Computed values

Formula	Theory	Remark	Result
O interstitial in amorphous In-Ga-Zn-O (In:Ga:Zn = 1:3:6)	HISS	a learned potential made the glass; not checked against measurements; it may sooner change its charge at most sites; a lower hop is often missed	standard deviation over sites of the lowest single-hop barrier (charge 0, the O-O bond passes to another pair of O) 0.37 eV
interstitial H in amorphous SnO2	HISS	a learned potential made the glass; not checked against measurements; only 4 of 18 sites gave a value; in r2SCAN it would probably ionise first at some sites; a larger cell would probably lower r2SCAN's barrier at some sites	standard deviation among sites of the lowest single-hop barrier for hydrogen hopping from a metal to a hydroxyl, charge state -1 0.43 eV